First-principles data

BF3 on NH-covered TiN(111) (θ = 1 ML NH, next-layer N sites), molecular adsorption, coverage 1.08 nm⁻²
functional: rev-vdW-DF2
remark: an idealized termination
shortest bond from adsorbate B to surface N: 1.60 Å